{"formula": "BaCl4Sn", "sg": "#123", "xc": "GGA-PBEsol", "Debye temperature from elastic constants [K]": 189.2}
{"formula": "Heusler Co2FeGe", "xc": "r²SCAN", "Debye temperature from elastic constants [K]": 499.7}
{"formula": "CeFN", "sg": "#166", "case": "lattice parameters set to ThNF values", "xc": "GGA-PBEsol", "Debye temperature from elastic constants [K]": 344.7}
{"formula": "BaCaO7V2", "sg": "#5", "xc": "GGA-PBEsol", "Debye temperature from elastic constants [K]": 321.1}
{"formula": "AgCu2Rh", "sg": "#25", "xc": "r²SCAN", "Debye temperature from elastic constants [K]": 310.1}
{"formula": "IrSe4Sn", "sg": "#10", "xc": "rVV10", "Debye temperature from elastic constants [K]": 222.0}
{"formula": "Au2BiCs4P", "sg": "#38", "xc": "GGA-PBEsol", "Debye temperature from elastic constants [K]": 87.89}
{"formula": "VMoMnGe", "sg": "F-43m", "xc": "SOGGA", "remark": "not the ground state", "Debye temperature from elastic constants [K]": 399.6}
{"formula": "Ni3In2Bi", "sg": "P6/mmm", "case": "P6/mmm order with 33% unlike pairs", "xc": "MACE-MPA-0 (machine-learned potential)", "Debye temperature from elastic constants [K]": 242.0}
{"formula": "CaLa2GeO6", "sg": "R-3", "xc": "r²SCAN", "Debye temperature from elastic constants [K]": 428.4}
{"formula": "IrRb4S4", "sg": "#12", "xc": "HISS", "remark": "not the ground state", "Debye temperature from elastic constants [K]": 165.6}
{"formula": "AlB2-type TaB2", "sg": "P6/mmm", "xc": "r²SCAN", "Debye temperature from elastic constants [K]": 649.4, "expt.": "Debye temperature = 545 K"}
{"formula": "Ag2CuFrTe2", "sg": "#12", "case": "lattice parameters set to FrAg2CuSe2 values", "xc": "r²SCAN", "Debye temperature from elastic constants [K]": 122.5}
{"formula": "FeGaIr2", "sg": "#225", "case": "P = 6 GPa", "xc": "GGA-PBEsol", "Debye temperature from elastic constants [K]": 340.9}
{"formula": "PbTi5", "sg": "#65", "xc": "HSE", "Debye temperature from elastic constants [K]": 373.6}
{"formula": "GaMn2Ti", "sg": "#225", "case": "lattice parameters set to TiRu2Ga values", "xc": "r²SCAN", "remark": "doubtful", "Debye temperature from elastic constants [K]": 408.0}
{"formula": "In3Zr5", "sg": "#65", "xc": "GGA-PBEsol", "Debye temperature from elastic constants [K]": 273.2}
{"formula": "FeNiPd", "sg": "#107", "xc": "MACE-MPA-0 (machine-learned potential)", "Debye temperature from elastic constants [K]": 382.0}
{"formula": "S2Sb2Se", "sg": "#58", "xc": "PET-OMAD-S+D3(BJ) (machine-learned potential)", "Debye temperature from elastic constants [K]": 244.2}
{"formula": "CoGeIrMn", "sg": "#216", "xc": "r²SCAN", "Debye temperature from elastic constants [K]": 362.3}
{"formula": "NbSn2", "sg": "#70", "case": "lattice parameters set to WSn2 values", "xc": "GGA-PBEsol", "Debye temperature from elastic constants [K]": 325.6}
{"formula": "NaCl-type NNp", "xc": "DFT-LDA", "Debye temperature from elastic constants [K]": 330.5}
{"formula": "MoRuSi", "sg": "#187", "case": "lattice parameters set to MoRuGe values", "xc": "GGA-PBEsol", "Debye temperature from elastic constants [K]": 433.5}
{"formula": "ZrNiSi3", "sg": "Cmmm", "xc": "GGA-PBEsol", "Debye temperature from elastic constants [K]": 577.7}
{"formula": "FeCo2Pb", "sg": "Fm-3m", "xc": "GGA-PBEsol", "Debye temperature from elastic constants [K]": 242.3}
{"formula": "B4Cr2InNb", "sg": "#47", "xc": "GGA-PBEsol", "Debye temperature from elastic constants [K]": 601.7}
{"formula": "PSe5Zr4", "sg": "#12", "xc": "GGA-PBEsol", "Debye temperature from elastic constants [K]": 321.1}
{"formula": "C6N4", "sg": "#221", "xc": "PET-OMat-S+D3(BJ) (machine-learned potential)", "Debye temperature from elastic constants [K]": 1736}
{"formula": "O5PV", "sg": "#129", "case": "initial symmetry P4/n", "xc": "r²SCAN", "Debye temperature from elastic constants [K]": 537.5}
{"formula": "Rb2Sb2Sn", "sg": "#72", "xc": "HSE", "Debye temperature from elastic constants [K]": 117.7}
{"formula": "Hf4Mo", "sg": "#12", "xc": "PET-OMAD-S (machine-learned potential)", "Debye temperature from elastic constants [K]": 180.8}
{"formula": "AgAlBa2", "sg": "#160", "xc": "GGA-PBEsol", "Debye temperature from elastic constants [K]": 119.0}